Simulation summary

At the r2SCAN level, ZnMg2N2 [R-3m] shows a net magnetic moment μ of 0.00 μB/atom.
At the PBE level, HfNbTe [P4/nmm] shows a net magnetic moment μ of 0.00 μB/atom.
At the r2SCAN level, BeVO6As [Cc] shows a net magnetic moment μ of 0.00 μB/atom.
At the r2SCAN level, sodium hydroxide [Pnma] shows a net magnetic moment μ of 0.00 μB/atom.
At the r2SCAN level, Mo4Li7N8 [R-3m] shows a net magnetic moment μ of 0.00 μB/atom.
According to HSEsol, LiRb2P [Cmcm] has a net magnetic moment μ of 0.00 μB/atom.
At the PBE level, Al3Be2Ni4 [I4/mmm] shows a net magnetic moment μ of 0.00 μB/atom.
At the HSE06 level, Lu2YbF8 [Cm] shows a net magnetic moment μ of 0.00 μB/atom.
At the r2SCAN+rVV10 level, LaC3OI [P-3m1] shows a net magnetic moment μ of 0.00 μB/atom.
At the r2SCAN+rVV10 level, Tl3GeTe3 [R-3] shows a net magnetic moment μ of 0.00 μB/atom.
According to PBE, Rb2MoF6 [I4/mmm] has a net magnetic moment μ of 0.00 μB/atom.
At the r2SCAN+rVV10 level, rock-salt magnesium sulfide shows a net magnetic moment μ of 0.00 μB/atom.
At the PBE level, CrLa2BaTe5 [I4/mcm] shows a net magnetic moment μ of 0.00 μB/atom.
According to r2SCAN+U, CoEr2BaO5 [Immm] (remark: 4f moments left out) has a net magnetic moment μ of 0.00 μB/atom.
At the r2SCAN level, strontium hexafluorotitanate [R-3] shows a net magnetic moment μ of 0.00 μB/atom.
According to r2SCAN, Li2FeTe2 [Ibam] has a net magnetic moment μ of 0.00 μB/atom.